{"formula": "bare Ge(100) p(2×2) surface with tilted dimers", "case": "Al atom (bonded to 3 Cl, and to Ge of the surface) of intact adsorbed AlCl3, surface coverage 0.78 nm⁻²", "xc": "r2SCAN+rVV10", "shortest Al–Cl bond [Å]": 2.10, "max. Al-Cl bond distance [Å]": 2.29, "length of the Al-Ge bond to the substrate [Å]": 2.49, "height above the topmost non-hydrogen atom of the adsorbate-free surface [Å]": 1.7}